amorphous In-Zn-O with In:Zn = 1:5, O atom (bonded to 4 Zn; 2.88 Å from the defect) at an O vacancy with one H 4.0 Å away (charge -1; as H on metal; the missing O was bonded to 4 Zn; the metals nearest to the vacant site are In at 1.9 Å, Zn at 2.0 Å, Zn at 2.0 Å, Zn at 2.0 Å and In at 3.2 Å)
functional: HSE06 on r2SCAN geometries
remark: such values missed their lab check; a learned potential made the glass; it may ionize in a larger cell; metals trap two of the electrons, and in HSE06 such forms are almost never as stable as charge +1
NQCC C_Q for ¹⁷O: -1.67 MHz